monoclinic (P21/c) ZrO2 with Ba on 3.12% of the cation sites and Mo on 3.12% of the cation sites, stress-free, one quasi-random Zr30BaMoO64 cell; r2SCAN+rVV10; mean Z* of Ba: 2.91 e; mean Z* of Zr: 5.34 e; mean Z* of Mo: 6.49 e; mean Z* of O: -2.65 e